Computed values

r2SCAN+rVV10 predicts that rearranged F-containing amorphous HfO2 after adsorption of 6.7 HF/nm² (1.20 nm² supercell) (remark: a rebuilt layer, which a real surface needn't reach; one patch of a glass that a learned potential made) has a mean atoms-in-molecules (AIM) charge on added F attached to 2 Hf and sitting more than 0.6 Å below the highest of them of -0.76 e and a mean F–Hf bond distance for added F coordinated to 2 Hf and lying more than 0.6 Å below at least one of them of 2.122 angstrom.
transition-state theory on rev-vdW-DF2//r2SCAN+rVV10 gives MoCl5 adsorbed on a full inhibitor layer of CF3COOH (bound by CF3COOH + OH* → C2O2F3* + H2O; 3.4 per nm²), less one molecule per cell, on a-SiO2 slab with 4.1 surface OH per nm² (1.45 nm² supercell, gas pressure 10 Pa) (remark: not checked against measurements; one patch of a glass that a learned potential made; the slab has a lower form; with estimated vibrations) a log10 of the fractional coverage of physisorbed or chemisorbed intact molecules in equilibrium with the gas at 400 °C, not counting reactions of -9.2.
r2SCAN ΔSCF on r2SCAN+rVV10 geometries gives a surface Ga atom (bonded to 4 O, and to N of the adsorbate; 0.8 Å below the adsorbate-free surface's top heavy atom) beside intact adsorbed Zr(NMe2)4 on amorphous InGaZnO4 surface with OH at an areal density of 6.9 nm⁻² (at a coverage of 0.86/nm²) (remark: its lab check passed, but had no case like this; one small patch, and a learned potential made the glass; the surface is metastable, as it has a lower form; its calibration, in a metal, may not carry over; at best metastable, as a reacted form is lower) a Ga 2p3/2 BE (vs. E_vac of the adsorbate-free surface, one-point calibration to experiment) of 1121.73 eV.
transition-state theory on optB88-vdW//r2SCAN+rVV10 gives the reaction [C5H14NSi]* + Hf(OtBu)4 → OtBu* + [C5H14NSi]Hf(OtBu)3* (Hf(OtBu)4 = tetrakis(tert-butoxo)hafnium) at a full inhibitor layer of (dimethylamino)trimethylsilane (bound by SiMe3(NMe2) → SiC5H14N* + ½ H2; 1.9 per nm²) on Ru (0001), bare (1.57 nm² supercell, gas pressure 10 Pa) (remark: not checked against measurements; a structure isn't fully relaxed; from a constrained structure, not a true saddle; with estimated vibrations) a log10 of the rate constant from the adsorbed state in s⁻¹ at 250 °C of -10.8.
DFT (r2SCAN) predicts that diffusion of interstitial ruthenium in trigonal tungsten hemicarbide (space group P-31m) has a q_Bader(Ru) at the transition state of -0.37 e, a m_Ru at the TS of 0.0 μB, a saddle-point relaxation volume of 14.9 Å3, a d_min(Ru-C) at the TS of 2.25 angstrom and a d_min(Ru-W) at the TS of 2.31 angstrom.
DFT (r2SCAN) predicts that vacancy-mediated nitrogen diffusion on the silicon sublattice in diamond cubic elemental silicon (space group Fd-3m) (path: the lowest for long-range travel, charge 0) (remark: a rival form or path lies close; this method missed its lab check) has an energy barrier to migration with the cell volume changed hydrostatically by -1.5% of 3.171 eV, an energy barrier to migration with the cell volume changed hydrostatically by +1.5% of 2.936 eV, an Em at +2% biaxial (001) in-plane strain, most favourable orientation of 2.873 eV, a migration energy at -1% strain under uniaxial stress along [110], most favorable orientation of 3.109 eV and a migration energy at +1% strain under uniaxial stress along [110], most favorable orientation of 2.959 eV.